single Au adatom on 1.5% biaxially tensile-strained Cu(110) by DFT (PBEsol) (remark: the same calculation in r2SCAN+rVV10 missed its lab check on metal adatoms) → adatom adsorption energy, E_ads = E(slab+atom) − E(slab) − E(atom) -3.955 eV
single Bi adatom on Cl-terminated Si(111) (one Cl per surface Si atom) by HSE06+D3(BJ)//r²SCAN+rVV10 (remark: the same calculation in r2SCAN+rVV10 missed its lab check on metal adatoms; the adatom is metastable, as it's lower once it enters or rearranges the surface) → adatom adsorption energy, E_ads = E(slab+atom) − E(slab) − E(atom) -0.242 eV
isolated W adatom on Ta(110) with 25% Ni in the top layer by r²SCAN+rVV10 (remark: this method missed its lab check on metal adatoms; the adatom is metastable, as it's lower once it enters or rearranges the surface; the slab's magnetism may be an artefact; the added element's arrangement is assumed) → adatom adsorption energy, E_ads = E(slab+atom) − E(slab) − E(atom) -6.612 eV
a single Pt adatom on Ti(0001) under 1.5% of biaxial compression by DFT (PBEsol) (remark: the same calculation in r2SCAN+rVV10 missed its lab check on metal adatoms; the program warned about an electronic state) → adatom adsorption energy, E_ads = E(slab+atom) − E(slab) − E(atom) -7.925 eV
single Mo adatom on 1.5% biaxially tensile-strained Al(111) by DFT (PBEsol) (remark: the same calculation in r2SCAN+rVV10 missed its lab check on metal adatoms; functionals disagree on its spin) → adatom adsorption energy, E_ads = E(slab+atom) − E(slab) − E(atom) -3.917 eV
one adsorbed Ga atom on an Ni(111) substrate by RPBE (remark: the same calculation in r2SCAN+rVV10 missed its lab check on metal adatoms) → adatom adsorption energy, E_ads = E(slab+atom) − E(slab) − E(atom) -2.963 eV
single Co adatom on Pt(111) covered by one pseudomorphic Cu layer by RPBE (remark: the same calculation in r2SCAN+rVV10 missed its lab check on metal adatoms; it's partly embedded in the top layer; the added element's arrangement is assumed) → adatom adsorption energy, E_ads = E(slab+atom) − E(slab) − E(atom) -2.541 eV
H_1 on monolayer MoTe2 by HSE06+D3(BJ)//r²SCAN+rVV10 (remark: not checked against measurements) → adatom adsorption energy, E_ads = E(slab+atom) − E(slab) − E(atom) -1.496 eV
lone niobium adatom on otherwise adsorbate-free β-Mo2N(001) by r²SCAN+rVV10 (remark: this method missed its lab check on metal adatoms; the adatom is metastable, as it's lower once it enters or rearranges the surface; the slab's magnetism may be an artefact) → adatom adsorption energy, E_ads = E(slab+atom) − E(slab) − E(atom) -5.088 eV
Al/Ag(111) (single adatom, 3% biaxial compression) by r²SCAN+rVV10 (remark: this method missed its lab check on metal adatoms) → adatom adsorption energy, E_ads = E(slab+atom) − E(slab) − E(atom) -2.569 eV
a single Ge adatom on bare GaN(10-10) by HSE06+D3(BJ)//r²SCAN+rVV10 (remark: not checked against measurements; the adatom is metastable, as it's lower once it enters or rearranges the surface) → adatom adsorption energy, E_ads = E(slab+atom) − E(slab) − E(atom) -3.105 eV
single Cl adatom on bare CoSi2(111), ending in a Si-Co-Si trilayer by r²SCAN+rVV10 (remark: not checked against measurements) → adatom adsorption energy, E_ads = E(slab+atom) − E(slab) − E(atom) -3.420 eV
single Na atom adsorbed on TiN(111) with a monolayer of NH in the positions the next N layer would occupy by rev-vdW-DF2 (remark: the same calculation in r2SCAN+rVV10 missed its lab check on metal adatoms; an idealized termination) → adatom adsorption energy, E_ads = E(slab+atom) − E(slab) − E(atom) -1.169 eV
a single Co adatom on Rh(110) by RPBE (remark: the same calculation in r2SCAN+rVV10 missed its lab check on metal adatoms) → adatom adsorption energy, E_ads = E(slab+atom) − E(slab) − E(atom) -3.850 eV
Ge_1 on monolayer WS2 by DFT (PBEsol) (remark: not checked against measurements) → adatom adsorption energy, E_ads = E(slab+atom) − E(slab) − E(atom) -1.220 eV